Calculated properties

Within DFT (PBEsol), CuAu-ordered Ga0.5Al0.5N (-2% strain applied along the [001] axis) is found to have an energy relative to the unstrained structure of 2.234 meV/atom and a uniaxial normal stress (compression negative) of -3.134 GPa.
Within MACE-MPA-0 (machine-learned potential), TaGeSi (#153) (biaxially strained by +2% in the (11-20) plane) is found to have an energy relative to the unstrained structure of 16.51 meV/atom and a mean in-plane normal stress in the tension-positive convention of 8.241 GPa.
Within PET-OMat-S (machine-learned potential), Co8MoNbTa2 (#156) (biaxially strained by +2.4% in the (0001) plane) is found to have an energy relative to the unstrained structure of 16.81 meV/atom and a mean in-plane normal stress in the tension-positive convention of 8.459 GPa.
Within DFT (PBEsol), ordered Hf0.25Zr0.75O2 (#121) ((110) in-plane biaxial strain of +1.5%, no out-of-plane cell relaxation) is found to have an energy relative to the unstrained structure of 5.968 meV/atom and a mean in-plane normal stress in the tension-positive convention of 5.489 GPa.
MoW2O9 (#65) (biaxially strained by -3% in the (010) plane) was studied in DFT (PBEsol) (remark: doubtful), where its energy relative to the unstrained structure equals 45.73 meV/atom.
Au2Sr3 (#148) ([0001]–[11-20] shear strain: +1.12%) was studied in PET-OMat-S (machine-learned potential), where its energy relative to the unstrained structure equals 0.146 meV/atom and its σ_shear equals 0.124 GPa.
SnSi2O6 (#5) (biaxially strained by +1.2% in the (100) plane) was studied in DFT (PBEsol), where its energy relative to the unstrained structure equals 0.398 meV/atom and its mean in-plane normal stress in the tension-positive convention equals 0.635 GPa.
Within MACE-MPA-0 (machine-learned potential), MgCaAsI (#25) (biaxially strained by +0.5% in the (001) plane) is found to have an energy relative to the unstrained structure of 0.184 meV/atom and a mean in-plane normal stress in the tension-positive convention of 0.159 GPa.
B19 IrW ([001]–[010] shear strain: +1.12%) was studied in PET-OMAD-S (machine-learned potential), where its energy relative to the unstrained structure equals 0.833 meV/atom and its σ_shear equals 1.559 GPa.
Within r2SCAN meta-GGA, ordered Sn0.5Si0.5O2 (#7) (biaxially strained by +2% in the (001) plane) is found to have an energy relative to the unstrained structure of 2.004 meV/atom and a mean in-plane normal stress in the tension-positive convention of 1.387 GPa.
Within DFT (PBEsol), Si11GeN16 (P1) (+1% uniaxial strain along [001]) is found to have an energy relative to the unstrained structure of 1.044 meV/atom and a uniaxial normal stress (compression negative) of 3.216 GPa.
Within MACE-MPA-0+D3(BJ) (machine-learned potential), HfZrO4 (Pc) (+1% uniaxial strain along [100], other dimensions held) is found to have an energy relative to the unstrained structure of 1.142 meV/atom and a uniaxial normal stress (compression negative) of 3.105 GPa.
In5Cl9 (#167) (biaxially strained by +1.2% in the (0001) plane) was studied in DFT (PBEsol), where its energy relative to the unstrained structure equals 0.583 meV/atom and its mean in-plane normal stress in the tension-positive convention equals 0.388 GPa.
Al3GaIn2P6 (#8) (+2% strain applied along the [010] axis) was studied in PET-OMat-S (machine-learned potential), where its energy relative to the unstrained structure equals 2.849 meV/atom and its uniaxial normal stress (compression negative) equals 2.021 GPa.
SnTiSr2O6 (#87) (+1% strain applied along the [110] axis) was studied in SevenNet-0 (machine-learned potential), where its energy relative to the unstrained structure equals 0.844 meV/atom and its uniaxial normal stress (compression negative) equals 2.066 GPa.
GeSi2 (#8) (+0.8% strain applied along the [010] axis) was studied in PET-OMat-S (machine-learned potential), where its energy relative to the unstrained structure equals 0.544 meV/atom and its uniaxial normal stress (compression negative) equals 0.940 GPa.
Within DFT (PBEsol), Pd2Ni2SiGe3 (Pm) (+3% uniaxial strain along [100]) (remark: doubtful) is found to have an energy relative to the unstrained structure of 4.947 meV/atom.
Within DFT (PBE), a two-dimensional (2D) nanosheet of Sb2Te3 (in-plane εxx = εyy = +1.5%) is found to have an energy relative to the unstrained structure of 3.347 meV/atom and an avg. in-plane σ2D (tension > 0) of 1.067 N/m.
Within PBE+rVV10L, marcasite-type RuTe2 (#58) (+2.4% strain applied along the [100] axis) is found to have an energy relative to the unstrained structure of 5.139 meV/atom and a uniaxial normal stress (compression negative) of 3.014 GPa.
Within SevenNet-l3i5 (machine-learned potential), Ba2ScTaO6 (P4/mmm) (+0.5% uniaxial strain along [100]) is found to have an energy relative to the unstrained structure of 0.277 meV/atom and a uniaxial normal stress (compression negative) of 1.215 GPa.
Within PET-OMAD-S (machine-learned potential), CdAs2 (#98) ((001) in-plane biaxial strain of +2%, no out-of-plane cell relaxation) is found to have an energy relative to the unstrained structure of 4.814 meV/atom and a mean in-plane normal stress in the tension-positive convention of 1.486 GPa.
Within PET-OMat-S (machine-learned potential), GeCSi6 (#146) (biaxially strained by -1% in the (0001) plane) is found to have an energy relative to the unstrained structure of 1.856 meV/atom and a mean in-plane normal stress in the tension-positive convention of -1.768 GPa.
Within DFT-LDA, MgPb (P4/mmm) (+2.4% biaxial strain in the (001) plane) (remark: doubtful) is found to have an energy relative to the unstrained structure of 3.789 meV/atom.
Within DFT (PBE), ordered In0.5Al0.5Sb (#160) (-3% strain applied along the [0001] axis) is found to have an energy relative to the unstrained structure of 7.030 meV/atom and a uniaxial normal stress (compression negative) of -2.232 GPa.
Within PET-MAD-S 1.6 (machine-learned potential), BaB2ZrO6 (R-3) (+1% biaxial strain in the (0001) plane) is found to have an energy relative to the unstrained structure of 1.672 meV/atom and a mean in-plane normal stress in the tension-positive convention of 2.046 GPa.
Within PET-OMat-S (machine-learned potential), InAuMg2 (#25) (biaxially strained by -2% in the (010) plane) is found to have an energy relative to the unstrained structure of 4.237 meV/atom and a mean in-plane normal stress in the tension-positive convention of -1.615 GPa.
Co3Pd (C2/m) (+0.75% biaxial strain in the (001) plane) was studied in MACE-MPA-0 (machine-learned potential), where its energy relative to the unstrained structure equals 1.471 meV/atom and its mean in-plane normal stress in the tension-positive convention equals 2.528 GPa.
Within MACE-MPA-0+D3(BJ) (machine-learned potential), PtZrS4 (#10) ([010]–[001] shear strain: +6.75%) is found to have an energy relative to the unstrained structure of 6.585 meV/atom and a σ_shear of 1.537 GPa.
Within PET-OMAD-S (machine-learned potential), high tridymite (SiO2) (-1.2% strain applied along the [11-20] axis) is found to have an energy relative to the unstrained structure of 1.094 meV/atom and a uniaxial normal stress (compression negative) of -1.708 GPa.
Within DFT (PBEsol), La2Au4CdGe (R-3m) (+1.6% biaxial strain in the (10-10) plane) is found to have an energy relative to the unstrained structure of 2.241 meV/atom and a mean in-plane normal stress in the tension-positive convention of 1.158 GPa.
vacancy-ordered double perovskite Rb2SnBr6 (Fm-3m) (+3% biaxial strain in the (110) plane) was studied in DFT (PBEsol), where its energy relative to the unstrained structure equals 3.984 meV/atom and its mean in-plane normal stress in the tension-positive convention equals 0.627 GPa.
Within PBE+D3(BJ), WZrS3Se (P3m1) (+2.4% biaxial strain in the (0001) plane) is found to have an energy relative to the unstrained structure of 15.14 meV/atom and a mean in-plane normal stress in the tension-positive convention of 4.939 GPa.